Calculated properties

Q: What does GGA-PBEsol give for Sn3GaHf5 (space group P63/mcm)?
A: The volume per atom is 20 Å³ per atom.

Task: estimate the GGA-PBE result for chromium orthoniobate (space group Cmcm) (in the CrVO4 lattice).
Answer: electron effective mass m* 0.81 m_0